Relaxed structures from a DFT study of In on Zn's site at the Se core of the 30° Shockley partial in ZnSe (F-43m)

They can include metastable forms and reference structures, such as a clean host or a free molecule. Learned potentials proposed many of the starting structures, and made any amorphous part.

The defect in the dipole's cell (InSe288Zn287, charge +1), relaxed in r2SCAN:
576
Lattice="21.4935 -19.6491 0.9503 20.2659 19.6491 -1.1305 0 0 16.0278" pbc="T T T"
Se 11.004 9.396 -0.542
Zn 27.242 10.261 -0.523
Se 27.237 12.689 -0.485
Se 15.696 6.114 -0.382
Zn 24.961 6.977 -0.412
Se 17.99 9.386 -0.378
Se 24.94 9.415 -0.43
Zn 13.334 10.192 -0.445
Zn 20.308 10.212 -0.376
Se 13.356 12.661 -0.435
Se 20.314 12.663 -0.354
Zn 15.689 13.465 -0.364
Zn 22.632 13.498 -0.387
Zn 22.732 3.688 -0.267
Se 22.667 6.132 -0.349
Zn 18.019 6.933 -0.346
Se 22.663 15.946 -0.319
Zn 18.075 16.759 -0.271
Se 25.251 -0.425 -0.067
Zn 20.621 0.405 -0.083
Zn 27.494 0.465 -0.091
Zn 13.715 0.308 -0.034
Se 16.169 -3.698 0.146
Se 23.121 -3.684 0.095
Zn 18.457 -2.874 0.085
Zn 25.429 -2.883 0.123
Se 27.865 -6.949 0.249
Se 30.204 -3.628 0.232
Se 13.919 -6.968 0.329
Zn 30.183 -6.129 0.323
Zn 11.545 -2.877 0.283
Zn 9.291 -6.15 0.54
Se 9.27 -3.73 0.613
Zn 32.555 -2.915 0.573
Se 37.23 -3.722 0.659
Zn 4.72 -2.859 0.746
Se 39.687 -0.429 0.804
Se 4.804 -0.406 0.854
Se 32.768 -0.42 0.852
Zn 37.411 0.414 0.855
Zn 9.332 0.167 1.013
Zn 2.535 0.426 0.951
Se 37.579 2.861 1.058
Zn 5.105 3.68 1.195
Zn 33.083 3.796 1.202
Se 33.066 6.21 1.27
Zn 30.743 0.67 1.402
Se 9.683 2.725 1.364
Zn 7.5 6.907 1.398
Se 30.754 3.034 1.452
Se 12.165 6.16 1.534
Zn 28.414 7.033 1.458
Se 28.409 9.455 1.469
Zn 26.084 13.506 1.533
In 12.156 3.519 1.606
Se 26.133 6.16 1.588
Zn 14.545 6.922 1.616
Se 14.498 9.379 1.574
Se 21.468 9.395 1.626
Zn 16.827 10.194 1.624
Zn 23.776 10.229 1.581
Se 16.84 12.653 1.64
Se 23.773 12.67 1.607
Se 16.969 2.843 1.727
Se 23.902 2.857 1.746
Zn 19.274 3.671 1.747
Zn 26.164 3.727 1.662
Se 19.19 6.122 1.666
Zn 21.498 6.949 1.653
Zn 19.166 13.479 1.655
Se 19.209 15.934 1.724
Zn 21.538 16.776 1.699
Se 21.792 -0.421 1.937
Se 28.711 -0.409 1.937
Zn 17.168 0.385 1.92
Zn 24.071 0.414 1.919
Se 14.895 -0.439 1.982
Se 24.246 -16.768 2.106
Zn 19.637 -15.946 2.133
Se 19.634 -3.685 2.099
Se 26.641 -3.677 2.147
Zn 14.981 -2.895 2.14
Zn 21.933 -2.874 2.086
Se 19.7 -13.495 2.208
Se 26.654 -13.503 2.224
Zn 22.023 -12.673 2.189
Se 22.041 -10.216 2.211
Zn 17.415 -9.393 2.249
Zn 24.36 -9.409 2.227
Se 17.386 -6.951 2.229
Se 24.355 -6.945 2.192
Zn 26.673 -6.151 2.237
Zn 19.691 -6.136 2.18
Zn 28.962 -2.896 2.192
Zn 15.123 -12.643 2.292
Se 29.015 -10.26 2.316
Se 15.104 -10.212 2.328
Se 31.352 -6.952 2.348
Zn 12.75 -6.141 2.334
Se 12.705 -3.717 2.282
Zn 31.327 -9.434 2.401
Zn 10.46 -9.388 2.48
Se 10.446 -6.965 2.527
Zn 33.689 -6.179 2.514
Se 33.733 -3.7 2.579
Zn 8.123 -2.841 2.635
Se 5.821 -3.713 2.735
Zn 36.088 -2.904 2.666
Se 36.232 -0.438 2.844
Zn 40.855 0.417 2.817
Se 1.375 -0.415 2.945
Zn 6.002 0.355 2.87
Zn 33.99 0.462 2.878
Se 8.217 -0.474 2.99
Zn 36.476 3.716 3.074
Se 6.24 2.836 3.204
Se 34.15 2.887 3.184
Zn 31.912 7.027 3.291
Zn 8.606 3.525 3.442
Se 8.664 6.039 3.407
Se 29.591 6.235 3.448
Zn 29.556 3.828 3.471
Se 11.001 9.384 3.471
Zn 27.241 10.26 3.485
Se 27.237 12.687 3.522
Se 15.697 6.113 3.635
Zn 10.954 6.914 3.568
Zn 24.961 6.977 3.596
Se 17.99 9.386 3.631
Se 24.939 9.414 3.578
Zn 13.33 10.187 3.574
Zn 20.308 10.212 3.632
Se 13.354 12.657 3.572
Zn 15.687 13.463 3.644
Zn 22.632 13.498 3.621
Se 13.493 2.768 3.742
Se 27.336 2.889 3.671
Zn 15.806 3.661 3.716
Zn 22.733 3.688 3.742
Se 22.667 6.132 3.659
Zn 18.02 6.932 3.664
Se 20.314 12.663 3.653
Se 22.663 15.945 3.692
Zn 18.074 16.759 3.736
Se 20.445 2.852 3.766
Se 11.437 -0.508 3.851
Se 18.335 -0.422 3.942
Se 25.252 -0.426 3.939
Zn 20.619 0.404 3.925
Zn 27.495 0.465 3.915
Zn 13.668 0.227 4.009
Se 20.766 -16.779 4.128
Zn 23.099 -15.949 4.113
Se 23.123 -3.684 4.103
Zn 18.451 -2.874 4.093
Zn 25.43 -2.884 4.13
Se 23.169 -13.49 4.189
Zn 18.564 -12.667 4.219
Zn 25.497 -12.682 4.223
Se 18.568 -10.219 4.247
Se 25.526 -10.216 4.236
Zn 20.882 -9.402 4.215
Se 20.863 -6.949 4.187
Zn 16.214 -6.135 4.234
Zn 23.174 -6.143 4.188
Se 16.16 -3.691 4.154
Se 30.204 -3.627 4.239
Se 16.246 -13.493 4.283
Zn 13.943 -9.392 4.339
Zn 27.852 -9.42 4.303
Se 13.915 -6.961 4.332
Se 27.863 -6.942 4.255
Zn 30.184 -6.127 4.333
Zn 11.557 -2.852 4.319
Se 11.627 -10.2 4.466
Zn 9.287 -6.139 4.552
Se 9.271 -3.727 4.613
Zn 32.555 -2.914 4.581
Se 37.229 -3.722 4.666
Zn 4.719 -2.858 4.76
Se 39.687 -0.429 4.809
Se 4.798 -0.407 4.88
Se 32.768 -0.419 4.86
Zn 37.411 0.414 4.861
Zn 2.532 0.425 4.964
Se 37.58 2.861 5.065
Zn 5.089 3.683 5.196
Zn 33.082 3.796 5.209
Se 33.066 6.21 5.277
Zn 30.743 0.67 5.412
Se 9.893 2.763 5.442
Zn 7.497 6.918 5.385
Se 30.754 3.034 5.459
Se 12.185 6.096 5.547
Zn 28.414 7.032 5.465
Se 28.409 9.453 5.476
Zn 26.093 13.515 5.539
Se 26.134 6.159 5.595
Zn 14.507 6.915 5.63
Se 14.501 9.378 5.582
Se 21.47 9.398 5.634
Zn 16.824 10.194 5.632
Zn 23.778 10.234 5.588
Se 16.84 12.653 5.647
Se 23.779 12.676 5.615
Se 16.965 2.847 5.744
Zn 12.175 3.627 5.659
Zn 26.165 3.726 5.669
Se 19.19 6.123 5.675
Zn 21.496 6.951 5.661
Zn 19.165 13.478 5.662
Se 19.207 15.933 5.731
Zn 21.534 16.776 5.707
Zn 10.277 0.259 5.776
Se 23.903 2.857 5.753
Zn 19.267 3.672 5.758
Se 21.793 -0.421 5.943
Se 28.71 -0.409 5.945
Zn 17.167 0.393 5.934
Zn 24.071 0.414 5.925
Se 14.9 -0.444 6.014
Se 24.235 -16.768 6.115
Zn 19.638 -15.946 6.14
Se 19.633 -3.685 6.104
Zn 21.932 -2.874 6.092
Se 19.701 -13.496 6.215
Se 26.651 -13.5 6.226
Zn 22.023 -12.673 6.197
Se 22.042 -10.217 6.218
Zn 24.361 -9.41 6.236
Se 17.386 -6.951 6.234
Se 24.355 -6.946 6.2
Zn 26.674 -6.152 6.247
Zn 19.69 -6.136 6.186
Se 26.641 -3.677 6.155
Zn 14.988 -2.891 6.165
Zn 28.961 -2.896 6.2
Zn 15.122 -12.642 6.298
Se 29.015 -10.251 6.314
Se 15.103 -10.21 6.332
Zn 17.414 -9.393 6.254
Zn 12.752 -6.153 6.348
Se 12.715 -3.73 6.298
Zn 31.331 -9.435 6.415
Se 31.353 -6.951 6.355
Zn 10.461 -9.392 6.486
Se 10.447 -6.97 6.532
Zn 33.689 -6.179 6.522
Se 33.734 -3.7 6.586
Zn 8.16 -2.862 6.649
Se 5.842 -3.7 6.742
Zn 36.088 -2.904 6.674
Zn 40.849 0.418 6.825
Se 8.21 -0.438 6.9
Se 36.233 -0.438 6.851
Zn 5.974 0.441 6.874
Zn 33.992 0.462 6.885
Se 1.367 -0.415 6.954
Zn 36.475 3.716 7.08
Se 6.269 2.884 7.194
Se 34.15 2.887 7.19
Zn 31.911 7.026 7.299
Zn 8.656 3.624 7.376
Se 8.662 6.104 7.399
Zn 29.556 3.828 7.478
Se 29.591 6.235 7.455
Zn 10.989 6.898 7.54
Se 11.006 9.381 7.477
Zn 27.241 10.262 7.492
Se 27.238 12.689 7.529
Se 15.693 6.114 7.639
Zn 24.961 6.978 7.602
Se 17.99 9.386 7.638
Se 24.94 9.415 7.584
Zn 13.33 10.186 7.579
Zn 20.306 10.212 7.639
Se 13.355 12.658 7.579
Zn 22.632 13.499 7.627
Se 13.45 2.827 7.651
Se 27.337 2.889 7.678
Zn 15.755 3.657 7.724
Zn 22.732 3.689 7.748
Se 22.668 6.133 7.666
Zn 18.009 6.931 7.672
Se 20.314 12.663 7.66
Zn 15.687 13.462 7.652
Se 22.664 15.946 7.695
Zn 18.074 16.758 7.744
Se 20.446 2.853 7.773
Se 11.45 -0.466 7.939
Se 18.341 -0.421 7.95
Se 25.251 -0.425 7.946
Zn 20.621 0.405 7.933
Zn 27.494 0.466 7.922
Zn 13.691 0.379 7.994
Se 20.764 -16.778 8.136
Zn 23.097 -15.948 8.125
Se 23.122 -3.684 8.109
Zn 18.456 -2.872 8.101
Zn 25.429 -2.883 8.137
Se 23.171 -13.49 8.197
Zn 18.563 -12.666 8.226
Zn 25.503 -12.686 8.232
Se 25.528 -10.219 8.244
Zn 20.881 -9.402 8.222
Se 20.862 -6.948 8.193
Zn 16.217 -6.14 8.242
Zn 23.173 -6.143 8.194
Se 16.17 -3.699 8.166
Se 30.204 -3.627 8.246
Se 16.245 -13.492 8.289
Se 18.567 -10.219 8.253
Zn 13.943 -9.397 8.348
Zn 27.857 -9.431 8.314
Se 13.919 -6.968 8.342
Se 27.864 -6.949 8.263
Zn 30.183 -6.129 8.34
Zn 11.545 -2.873 8.3
Se 11.627 -10.201 8.474
Zn 9.291 -6.149 8.554
Se 9.273 -3.731 8.627
Zn 32.555 -2.915 8.588
Se 37.23 -3.723 8.674
Zn 4.721 -2.855 8.761
Se 39.686 -0.43 8.819
Se 4.802 -0.404 8.867
Se 32.769 -0.42 8.867
Zn 37.41 0.414 8.869
Zn 2.536 0.427 8.965
Zn 9.38 0.27 9.057
Se 37.578 2.861 9.072
Zn 5.111 3.677 9.205
Zn 33.083 3.796 9.216
Se 33.066 6.21 9.284
Zn 30.744 0.67 9.417
Se 9.813 2.758 9.375
Zn 7.508 6.901 9.409
Se 30.754 3.034 9.466
Se 12.164 6.046 9.547
Zn 28.414 7.033 9.472
Se 28.409 9.455 9.482
Zn 26.086 13.51 9.546
Zn 12.16 3.541 9.601
Se 26.134 6.16 9.602
Zn 14.479 6.89 9.627
Se 14.493 9.362 9.587
Se 21.468 9.395 9.64
Zn 16.815 10.185 9.638
Zn 23.776 10.23 9.595
Se 23.774 12.671 9.621
Se 16.96 2.848 9.74
Zn 26.165 3.727 9.676
Se 19.189 6.122 9.679
Zn 21.494 6.949 9.667
Se 16.839 12.647 9.654
Zn 19.163 13.476 9.668
Se 19.209 15.932 9.738
Zn 21.537 16.775 9.712
Se 23.904 2.857 9.76
Zn 19.258 3.67 9.761
Zn 17.155 0.396 9.932
Zn 24.071 0.414 9.933
Se 14.887 -0.43 9.989
Se 21.793 -0.422 9.951
Se 28.711 -0.409 9.951
Se 24.247 -16.767 10.119
Zn 19.636 -15.946 10.147
Se 19.634 -3.686 10.112
Zn 21.933 -2.874 10.1
Se 19.7 -13.495 10.222
Se 26.656 -13.504 10.237
Zn 22.022 -12.673 10.203
Se 22.041 -10.216 10.225
Zn 24.36 -9.408 10.241
Se 17.387 -6.953 10.243
Se 24.355 -6.945 10.206
Zn 19.691 -6.136 10.194
Se 26.641 -3.676 10.161
Zn 14.976 -2.878 10.154
Zn 28.961 -2.895 10.206
Zn 15.123 -12.643 10.306
Se 29.016 -10.261 10.329
Se 15.104 -10.212 10.341
Zn 17.415 -9.395 10.263
Zn 26.673 -6.151 10.25
Zn 12.75 -6.141 10.348
Se 12.706 -3.719 10.296
Zn 31.332 -9.439 10.414
Se 31.352 -6.953 10.362
Zn 10.461 -9.389 10.493
Se 10.447 -6.966 10.54
Zn 33.688 -6.181 10.528
Se 33.733 -3.701 10.593
Zn 8.13 -2.826 10.639
Se 5.828 -3.71 10.747
Zn 36.088 -2.904 10.68
Zn 40.854 0.417 10.831
Se 36.232 -0.438 10.859
Zn 6.011 0.363 10.875
Zn 33.991 0.462 10.892
Se 8.223 -0.465 10.992
Se 1.374 -0.415 10.958
Zn 36.475 3.716 11.088
Se 6.254 2.839 11.208
Se 34.15 2.887 11.198
Zn 31.912 7.026 11.305
Zn 8.642 3.51 11.376
Se 8.667 6.035 11.416
Zn 29.556 3.829 11.485
Se 29.591 6.235 11.462
Zn 10.975 6.888 11.514
Se 11.002 9.372 11.478
Zn 27.241 10.26 11.498
Se 27.237 12.687 11.535
Se 13.439 2.794 11.632
Se 15.69 6.106 11.638
Zn 24.96 6.977 11.61
Se 17.989 9.383 11.643
Se 24.939 9.414 11.591
Zn 13.326 10.181 11.578
Zn 20.305 10.21 11.645
Se 13.354 12.654 11.585
Zn 22.631 13.498 11.634
Se 27.337 2.889 11.685
Zn 15.733 3.645 11.71
Se 22.667 6.132 11.672
Zn 18.005 6.927 11.673
Se 20.314 12.661 11.667
Zn 15.686 13.461 11.656
Se 22.663 15.945 11.704
Zn 18.074 16.758 11.749
Se 20.446 2.852 11.775
Zn 22.732 3.688 11.754
Se 11.444 -0.513 11.864
Zn 20.615 0.404 11.938
Zn 27.495 0.465 11.93
Se 18.333 -0.421 11.951
Se 25.252 -0.426 11.954
Zn 13.653 0.312 11.989
Se 20.765 -16.779 12.141
Zn 23.098 -15.949 12.124
Se 23.123 -3.685 12.117
Zn 18.45 -2.871 12.105
Zn 25.43 -2.884 12.144
Se 23.168 -13.49 12.202
Zn 18.564 -12.667 12.234
Zn 25.497 -12.683 12.232
Se 25.526 -10.216 12.249
Zn 20.882 -9.403 12.229
Se 20.863 -6.949 12.201
Zn 16.214 -6.135 12.246
Zn 23.174 -6.143 12.202
Se 16.161 -3.693 12.162
Se 16.245 -13.493 12.297
Se 18.568 -10.22 12.261
Zn 27.852 -9.42 12.312
Se 13.915 -6.962 12.346
Se 27.863 -6.942 12.268
Zn 30.183 -6.127 12.343
Se 30.204 -3.626 12.253
Zn 11.563 -2.851 12.334
Zn 13.942 -9.392 12.353
Se 11.627 -10.2 12.48
Zn 9.287 -6.139 12.562
Se 9.274 -3.728 12.619
Zn 32.555 -2.914 12.594
Se 37.229 -3.724 12.68
Zn 4.72 -2.858 12.768
Se 39.687 -0.43 12.824
Se 4.799 -0.406 12.886
Se 32.768 -0.419 12.874
Zn 37.411 0.414 12.875
Zn 2.532 0.424 12.975
Se 37.58 2.861 13.079
Zn 5.092 3.681 13.188
Zn 33.082 3.796 13.223
Se 33.066 6.21 13.291
Zn 30.743 0.67 13.426
Se 9.884 2.763 13.439
Zn 7.495 6.92 13.373
Se 30.754 3.034 13.473
Zn 12.166 3.634 13.521
Se 12.184 6.1 13.545
Zn 28.414 7.032 13.479
Se 28.408 9.453 13.489
Se 26.133 6.159 13.609
Zn 14.508 6.913 13.622
Se 14.501 9.377 13.592
Se 21.469 9.397 13.646
Zn 16.824 10.193 13.642
Zn 23.777 10.233 13.601
Se 23.778 12.675 13.628
Zn 26.091 13.511 13.551
Se 16.964 2.844 13.732
Zn 26.165 3.726 13.683
Se 19.188 6.122 13.684
Zn 21.495 6.95 13.673
Se 16.84 12.653 13.66
Zn 19.165 13.478 13.674
Se 19.207 15.933 13.744
Zn 21.534 16.776 13.719
Zn 10.271 0.268 13.767
Se 23.903 2.856 13.766
Zn 19.265 3.67 13.762
Zn 17.163 0.392 13.943
Zn 24.07 0.413 13.938
Se 14.895 -0.446 13.994
Se 21.792 -0.422 13.956
Se 28.71 -0.409 13.959
Se 24.237 -16.769 14.126
Se 19.633 -3.685 14.116
Zn 21.932 -2.874 14.106
Zn 19.639 -15.946 14.154
Se 19.701 -13.496 14.229
Se 26.649 -13.501 14.237
Zn 22.024 -12.674 14.21
Se 22.042 -10.217 14.233
Zn 24.361 -9.41 14.248
Se 17.386 -6.951 14.247
Se 24.355 -6.946 14.214
Zn 19.69 -6.136 14.2
Se 26.641 -3.677 14.17
Zn 14.989 -2.892 14.167
Zn 28.961 -2.896 14.213
Zn 15.122 -12.642 14.312
Se 29.013 -10.25 14.326
Se 15.103 -10.21 14.347
Zn 17.414 -9.394 14.268
Zn 26.674 -6.152 14.26
Se 12.716 -3.732 14.314
Zn 31.33 -9.434 14.409
Se 31.353 -6.95 14.367
Zn 12.752 -6.155 14.363
Zn 10.46 -9.392 14.5
Se 10.446 -6.969 14.545
Zn 33.689 -6.179 14.532
Se 33.734 -3.701 14.599
Zn 8.159 -2.882 14.651
Zn 36.089 -2.904 14.687
Se 5.838 -3.703 14.753
Zn 40.85 0.418 14.839
Se 8.203 -0.45 14.885
Se 36.233 -0.438 14.865
Zn 5.964 0.433 14.883
Zn 33.992 0.462 14.899
Se 1.369 -0.414 14.967
Zn 36.476 3.716 15.094
Se 6.252 2.88 15.204
Se 34.15 2.887 15.204
Zn 8.616 3.644 15.318
Zn 31.911 7.026 15.313
Se 8.651 6.111 15.409
Zn 29.556 3.829 15.493
Se 29.591 6.235 15.47
Zn 10.961 6.928 15.486
Se 13.503 2.784 15.551
Se 27.336 2.889 15.692
Zn 15.818 3.665 15.725
Se 20.445 2.852 15.782
Se 11.445 -0.461 15.948
Se 18.34 -0.423 15.96
Se 20.766 -16.778 16.15
Zn 23.099 -15.948 16.136
Se 23.171 -13.49 16.211
Zn 18.564 -12.666 16.24
Zn 25.502 -12.686 16.242
Zn 20.881 -9.402 16.236
Se 20.862 -6.948 16.207
Zn 23.173 -6.143 16.208
Se 16.245 -13.492 16.303
Se 18.567 -10.218 16.267
Se 25.528 -10.22 16.258
Zn 27.855 -9.431 16.324
Zn 16.218 -6.141 16.254
Zn 13.944 -9.398 16.362
Se 11.627 -10.2 16.488
